Simulation summary

Task: estimate the r²SCAN+rVV10 result for a Br atom (in Br2HHfO; bonded to Hf, and to Hf of the surface) of the adsorbed product of the step O-HfBr3* + H2O → O-HfBr2(OH)* + HBr (earlier: HfBr4 binds at O-H and loses Br as HBr) on hydroxylated monoclinic HfO2(-111), with 2.3 terminal OH and 2.3 bridging OH per nm² (coverage 0.76 per nm²) (remark: the product may have lower forms).
Answer: internuclear distance of the bromine-hafnium bond 2.81 Å, bond length between adsorbate Br and surface Hf 2.92 Å and vertical distance above the highest heavy atom of the adsorbate-free surface 1.1 Å